First-principles data

At the ωB97X-D3(BJ) level, the protonolysis reaction Hf(CH₃O)I₃(g) + CH₃OH(g) → Hf(CH₃O)₂I₂(g) + HI(g) shows a Hf–O internuclear separation for the new bond in the first-listed product of 1.89 Å, a Mayer bond order of the new Hf-O bond in the first product of 1.13, a charge on Hf in the first product from Hirshfeld population analysis of 0.65 e, a H-I bond length in the second product (bond formed by the reaction) of 1.61 Å and a Mayer bond order (MBO) of the newly formed H–I bond in the second product of 0.99.

According to ωB97X-D3(BJ), the gas-phase protolysis Hf(CH3O)2(NH2)2 + NH3 → Hf(CH3O)(NH2)3 + CH3OH has a distance between the Hf and O atoms of the reacting bond in the first reactant of 1.93 Å, a Mayer bond order of the first reactant's reacting hafnium–oxygen bond of 1.02, a Hirshfeld charge q_Hf in reactant 1 of 0.82 e, a bond distance d(H–N) (reactant 2, reacting bond) of 1.01 Å and a MBO of the reacting H–N bond in reactant 2 of 1.00.